| compound | symmetry | case | method | net spin magnetic moment per cell [Bohr magnetons] | largest local magnetic moment (spin contribution) [Bohr magnetons] |
|---|---|---|---|---|---|
| chalcopyrite CuGaS2 | I-42d | Ru substituting for Cu, 1 in 10 | r2SCAN+D3(BJ)-ATM | 3 | 1.853 |